[r2SCAN] PdAu2Al6 (Immm): G = 42.0 GPa, Young's modulus (Y) = 113 GPa, Poisson ratio (ν) = 0.34, crystallographic density D_x = 6.86 g/cc, incompressibility K = 118 GPa, universal anisotropic index = 0.29
[r²SCAN+rVV10] C16H10S2 (P-1): G = 4.3 GPa, Young's modulus (Y) = 11.4 GPa, Poisson ratio (ν) = 0.33, crystallographic density D_x = 1.43 g/cc, incompressibility K = 10.7 GPa, universal anisotropic index = 2.9
[r²SCAN+U] FeTiF6 (P-1): G = 19.8 GPa, Young's modulus (Y) = 42.2 GPa, Poisson ratio (ν) = 0.06, crystallographic density D_x = 3.36 g/cc, incompressibility K = 12.1 GPa, universal anisotropic index = 8.0
[r2SCAN] Mn3N (P6322): G = 77.2 GPa, Young's modulus (Y) = 181 GPa, Poisson ratio (ν) = 0.17, crystallographic density D_x = 6.29 g/cc, incompressibility K = 91.7 GPa, universal anisotropic index = 0.01